Computed values

the asymmetric 53° grain boundary (-3 -15 1)/(-1 -15 3) in C49 ZrSi2
functional: PBEsol + Landauer transport
remark: the same calculation in r2SCAN missed its lab check on pure metals' clean boundaries; a lower structure may exist
RA: 5.40 fΩ m²
electron reflection coefficient R (mean), ($\bar{3}$ $\bar{1}$5 1) side incidence: 60.6 %
electron reflection coefficient R (mean), ($\bar{1}$ $\bar{1}$5 3) side incidence: 62.7 %
Landauer conductance per unit cross-sectional area: 0.1141 ×10¹⁵ S/m²

zinc-blende AlAs (F-43m), Ca on Al's site
functional: DFT (r2SCAN)
d$_{NN}$(Ca–As) at q = +1: 2.80 Å
distance of the Ca atom from the lattice site, charge +1: 1.06 Å
d$_{NN}$(Ca–As) at q = 0: 2.72 Å
distance of the Ca atom from the lattice site, charge 0: 0.63 Å
d$_{NN}$(Ca–As) at q = -1: 2.70 Å
distance of the Ca atom from the lattice site, charge -1: 0.16 Å